Computed values

With r2SCAN+rVV10, we obtain for K2Pt2In [P-3m1] an incompressibility of 20 GPa.

Calculations on ZnMn2O3 [C2/m] with r2SCAN yield an incompressibility of 173 GPa.

Calculations on Ac2GaN3 [C2/c] with r2SCAN+rVV10 yield an incompressibility of 126 GPa.

With r2SCAN, we obtain for MnFeOs3 [Cmcm] an incompressibility of 266 GPa.

Calculations on LaCuZn [Pnma] with r2SCAN yield an incompressibility of 60 GPa.

With r2SCAN, we obtain for Zn2Ga7As9 [Imm2] an incompressibility of 70 GPa.

With PBEsol, we obtain for Zr2Ta3Hg2C4 [P-3m1] an incompressibility of 189 GPa.

With PBEsol, we obtain for TcSb2 [Pnnm] an incompressibility of 118 GPa.